{"formula": "trigonal SrZn2F6", "sg": "P-31m", "xc": "PBEsol", "energy of formation [eV/atom]": -2.8}
{"formula": "Cd5Mg3Se4Te4", "sg": "R3m", "xc": "PBEsol", "energy of formation [eV/atom]": -0.7}
{"formula": "tetragonal Zn3BN3", "sg": "P4/mmm", "xc": "LDA", "energy of formation [eV/atom]": -0.2}
{"formula": "cubic MgTi2Ir", "sg": "Fm-3m", "xc": "r2SCAN", "energy of formation [eV/atom]": -0.4}
{"formula": "tetragonal Pb3SnSeTe3", "sg": "P4/mmm", "xc": "r2SCAN", "energy of formation [eV/atom]": -0.5}
{"formula": "orthorhombic Zr2NbN3", "sg": "Immm", "xc": "LDA", "remark": "doubtful: it includes the strain energy of another functional's geometry", "energy of formation [eV/atom]": -1.9}
{"formula": "tetragonal BeAg2PbTe4", "sg": "I-42m", "xc": "r2SCAN", "energy of formation [eV/atom]": -0.2}
{"formula": "rhombohedral RbK2LaBr6", "sg": "R3", "xc": "PBEsol", "energy of formation [eV/atom]": -2.0}
{"formula": "monoclinic Cd5S4Se", "sg": "Cm", "xc": "PET-OMat-S (machine-learned potential)", "energy of formation [eV/atom]": -0.6}
{"formula": "CaYPt4Ga2", "sg": "P-6m2", "xc": "r2SCAN", "energy of formation [eV/atom]": -1.0}
{"formula": "monoclinic ScInAl2N4", "sg": "C2/m", "xc": "BLYP", "remark": "doubtful: it includes the strain energy of another functional's geometry", "energy of formation [eV/atom]": -1.0}
{"formula": "SrZnPd4", "sg": "Cmmm", "xc": "SevenNet-l3i5 (machine-learned potential)", "energy of formation [eV/atom]": -0.5}